Computed values

| crystal | space group | system | method | remark | result |
|---|---|---|---|---|---|
| NbMoSe4 | R3m | neutral Nb-on-Mo antisite, 24-atom cell | r2SCAN+D3(BJ) | - | mean density of states in a window of roughly ±0.4 eV centred on E_F 0.540 states/eV per atom |
| MgYPt2 | Fm-3m | - | r2SCAN+D3(BJ)+SOC | - | mean density of states in a window of roughly ±0.4 eV centred on E_F 0.442 states/eV per atom |
| HfNi4 | I4/m | - | WC | - | mean density of states in a window of roughly ±0.4 eV centred on E_F 1.133 states/eV per atom |
| TiTaW | P3m1 | Mn atom occupying a Ta lattice site, 1 of 9 replaced | r2SCAN+rVV10 | - | mean density of states in a window of roughly ±0.4 eV centred on E_F 1.038 states/eV per atom |
| Sr3Fe2SnO9 | P-3 | neutral Sr vacancy defect (site 1 of 2), 45-atom supercell | PBEsol | - | mean density of states in a window of roughly ±0.4 eV centred on E_F 0.271 states/eV per atom; spin polarization near the Fermi level -13.78 %; net μ_spin per cell 20.75 μB; max. atomic spin moment m_s 2.663 μB |
| MgMn6P4 | P-6m2 | neutral P vacancy (9-fold site), 33-atom cell | PBEsol | - | mean density of states in a window of roughly ±0.4 eV centred on E_F 0.879 states/eV per atom; spin polarization near the Fermi level -6.06 %; net μ_spin per cell 22.5 μB; max. atomic spin moment m_s 1.514 μB |
| MnIr3 | Pm-3m | - | r2SCAN | - | mean density of states in a window of roughly ±0.4 eV centred on E_F 0.979 states/eV per atom; spin polarization near the Fermi level 55.60 %; max. atomic spin moment m_s 3.303 μB |
| VFe6Ir | P4/mmm | - | PBEsol | doubtful | mean density of states in a window of roughly ±0.4 eV centred on E_F 0.870 states/eV per atom; spin polarization near the Fermi level -10.85 %; max. atomic spin moment m_s 2.554 μB |